First-principles data

Sc$_4$Sb$_3$Se (Cmmm) was studied in HSE, where its average DOS within approximately ±0.2 eV of the Fermi level equals 0.238 states/eV per atom. Within HSE, InPdSb$_4$ (P4/mmm) (constrained to the PdAgSb$_4$ lattice) is found to have an average DOS within approximately ±0.2 eV of the Fermi level of 0.434 states/eV per atom. AlTi$_2$N (P6$_3$/mmc) (-1.6% axial strain in the [0001] direction) was studied in r²SCAN, where its average DOS within approximately ±0.2 eV of the Fermi level equals 0.441 states/eV per atom, its strain energy per atom equals 2.882 meV/atom and its uniaxial stress (+ tensile, − compressive) equals -4.454 GPa. Within LDA, Bi$_2$AuAgSr$_2$ (P-4m2) is found to have an average DOS within approximately ±0.2 eV of the Fermi level of 0.108 states/eV per atom. Within GGA-PBEsol, Co$_2$Si (P6$_3$/mmc) is found to have an average DOS within approximately ±0.2 eV of the Fermi level of 0.892 states/eV per atom. Within PBEsol+SOC, V2W3Sn (Cmmm) is found to have an average DOS within approximately ±0.2 eV of the Fermi level of 0.618 states/eV per atom. Within BLYP, Mo$_5$TiGe$_2$ (P-4m2) is found to have an average DOS within approximately ±0.2 eV of the Fermi level of 0.487 states/eV per atom. Within LDA, AlGa$_2$Fe$_5$ (I4/mmm) (FM spin arrangement) is found to have an average DOS within approximately ±0.2 eV of the Fermi level of 1.191 states/eV per atom, a spin polarization near the Fermi level of -45.18 % and a largest on-site spin moment of 2.404 Bohr magnetons.